Calculated properties

| Compound | Symmetry | Theory | Remark | Net magnetic moment [μB/atom] |
|---|---|---|---|---|
| Mn2AlCr3S8 | R-3m | DFT-r2SCAN | - | 0.00 |
| inverse Heusler Fe2CoAl | - | DFT-r2SCAN | - | 1.54 |
| MgCd2S3 | Imm2 | r2SCAN+rVV10 | - | 0.00 |
| Ba3CrO6 | Cmc21 | DFT-HSE06 | - | 0.00 |
| SrLaPt8B2 | P6/mmm | DFT-r2SCAN | - | 0.00 |
| NaIrF6 | R-3 | DFT-r2SCAN | the magnetic order is undecided | 0.00 |
| LiInSe2 | R-3m | DFT-HSE06 | - | 0.00 |
| ScCu2 | I4/mmm | DFT-r2SCAN | - | 0.00 |